At the DFT-PBEsol level, ScCa2TaO6 (Pmm2) (remark: doubtful) shows a hole effective mass (harmonic mean over directions) of 1.516 m0.
At the DFT-PBE level, trigonal Zr3Si5C8 (#156) shows a hole effective mass (harmonic mean over directions) of 0.370 m0.
According to PBE+rVV10L, trigonal TiSnS4 (#156) (remark: doubtful) has a hole effective mass (harmonic mean over directions) of 0.741 m0.
According to DFT (LDA), rutile-type nickel(II) fluoride (remark: doubtful) has a hole effective mass (harmonic mean over directions) of 2.525 m0.
At the DFT-PBEsol level, rhombohedral ordered In0.2Ga0.4Al0.4P (#160) (biaxially strained by +3% in the (11-20) plane, cell otherwise fixed) shows a hole effective mass (harmonic mean over directions) of 0.272 m0, an energy difference ΔE with respect to the unstrained lattice of 21.74 meV/atom and a direction-averaged in-plane stress σip (positive for tension) of 5.214 GPa.
According to PBEsol+D3(BJ), trigonal Mg3Cd3SeTe5 (#156) (strained +4.5% in shear between [11-20] and [1-100]) has a hole effective mass (harmonic mean over directions) of 0.276 m0.
According to DFT-PBEsol, anti-K2NiF4-type Ba4Sb2O has a hole effective mass (harmonic mean over directions) of 0.207 m0.
At the DFT-PBEsol level, tetragonal CsAgFCl (#123) (remark: doubtful) shows a hole effective mass (harmonic mean over directions) of 0.925 m0.
At the DFT-PBE level, rhombohedral ordered Ga0.75Al0.25P (#160) (biaxially strained by +2.4% in the (0001) plane) shows a hole effective mass (harmonic mean over directions) of 0.238 m0, an energy difference ΔE with respect to the unstrained lattice of 12.71 meV/atom and a direction-averaged in-plane stress σip (positive for tension) of 4.003 GPa.
According to DFT-PBEsol, a free-standing 2D crystal of TiPt2S2Se4 (uniaxial strain of +1% parallel to the shortest primitive vector) has a hole effective mass (harmonic mean over directions) of 0.374 m0, an energy difference ΔE with respect to the unstrained lattice of 0.741 meV/atom and a 2D uniaxial stress σ (positive in tension) of 0.715 N/m.
According to DFT-PBEsol, a free-standing 2D crystal of W2MoTe2SSe3 (both in-plane lattice constants changed by +0.75%) has a hole effective mass (harmonic mean over directions) of 0.504 m0.
According to revTPSS, Pb2ZrHfO6 (P4mm) has a hole effective mass (harmonic mean over directions) of 0.551 m0.